Calculated properties

| compound | space group | functional | result |
|---|---|---|---|
| SrMoO3(SeO3) | P-1 | r²SCAN | slope of E_g versus pressure -6.5 meV/GPa; computed bandgap volume deformation potential α_V 0.33 eV; computed dE_g^dir/d ln V 0.60 eV; bulk modulus 51.8 GPa |
| NiCaBa3 | Pm-3m, No. 221 | r²SCAN | distance between the nearest barium and nickel atoms 3.10 Å; distance between the nearest barium and calcium atoms 4.39 Å |